DFT results

monoclinic hafnia (P21/c), Ba_{Hf}–W_{Hf}, charge -1, spin 1/2, about C1 symmetry, nucleus: Ba with 8 O at 2.36 to 3.36 Å, part of the defect, 3.69 Å from the atom with the most spin by PBEsol on HSE06 geometries (remark: the isotropic part lacks core polarization) → isotropic ¹³⁷Ba hyperfine coupling a -2.40 MHz, anisotropic ¹³⁷Ba hyperfine parameter b (A∥ = a + 2b) -0.80 MHz